Calculated properties

| Compound | Space group | Case | Theory | Remark | Surface energy [J/m2] |
|---|---|---|---|---|---|
| PdYMg | Pnma, #62 | (0 0 1) surface, slab thickness = 17.1 Å | DFT-HSE06 | doubtful: it includes the strain energy of another functional's geometry | 1.19 |
| AuSrAs | I4₁md, #109 | (1 1 0) surface, slab thickness = 7.7 Å | DFT-PBEsol | - | 0.66 |